Calculated properties

r2SCAN+rVV10 run on RbLaSeS (No. 160), at T = 300 K finished: median MFP of heat-carrying phonons = 20 nm, median group speed of heat-conducting phonon modes = 1.8 km/s, median τ_ph (heat carriers) = 11 ps
DFT-r2SCAN run on BaCaGa₄O₈ (No. 44) finished: vibrational frequency with the highest IR intensity = 651 cm⁻¹, IR intensity of the most intense mode = 892 km/mol, total infrared intensity = 7756 km/mol, maximum polar LO phonon wavenumber = 807 cm⁻¹